Calculated properties

Compound & System & Method & Remark & C_Q (e²qQ/h) of ¹⁷O [MHz] \\
\hline
a-In-Ga-O (cation ratio In:Ga = 1:5) & O atom (bonded to 3 Ga; 3.07 Å from the defect) at interstitial H (charge -1; as a hydroxyl; nearest metals Ga at 2.4 Å, Ga at 2.6 Å, Ga at 2.7 Å, Ga at 2.7 Å and Ga at 2.8 Å) & HSE06 on r2SCAN geometries & such values missed their lab check; a learned potential made the glass; metals trap two of the electrons, and in HSE06 such forms are almost never as stable as charge +1 & 5.17 \\